DFT results

Compound  Symmetry  Functional  Width of the photon-energy range with indefinite permittivity [eV]  Chroma  Lightness in CIE L*a*b* colour space  a*  CIELAB yellow-blue coordinate b*  Minimum plasma energy over polarizations [eV]
Ba2Bi3  I-43d  DFT (r2SCAN)  0.00  5  63  5  1  1.42